Calculated properties

PtCuO2 (space group P2/m) by DFT-PBEsol (remark: doubtful: the gap is so narrow that the bands may be crossed or inverted) => calculated band gap 0.1 eV
KFeHf2O6 (space group Amm2, orthorhombic) by DFT-PBEsol (remark: not the ground state) => calculated band gap 0.4 eV
Ba6MgPbO2 (space group Fm-3m), -1% biaxial strain in the (001) plane by DFT-PBEsol => calculated band gap 0.0 eV
MgCd4S3Te2 (space group R3m, rhombohedral), uniaxially strained by +3% along [0001] by DFT (LDA) => calculated band gap 0.0 eV
RbCuSi2 (space group P4_2/mmc, tetragonal) by DFT-HSE06 => calculated band gap 1.3 eV
La2MnIr2 (space group C2/m, monoclinic) by DFT-HSE06 => calculated band gap 0.0 eV
Ag2SnS2Te (space group Cmc2_1, orthorhombic), uniaxially strained by +1.5% along [100] by SCAN0 => calculated band gap 2.0 eV
SnSiN2 (space group Ima2, orthorhombic) by evGW0@PBEsol => calculated band gap 1.3 eV
Ni2Ge (space group P6_3/mmc, hexagonal), uniaxially strained by +1.6% along [11-20] by DFT-HSE06 => calculated band gap 0.0 eV
KMoBr6 (space group R-3m, rhombohedral) by DFT-HSE06 (remark: doubtful: it relaxed to a cell whose proportions differ from the given one's by over 8%) => calculated band gap 1.3 eV
LaNiSb (space group P63/mmc), +3.6% biaxial strain in the (10-10) plane, other dimensions held by PBEsol+DMFT => calculated band gap 0.0 eV
Mg3La4Sn (space group R-3m, rhombohedral), lattice fixed to that of Mg3Y4Sn by N12-SX => calculated band gap 0.0 eV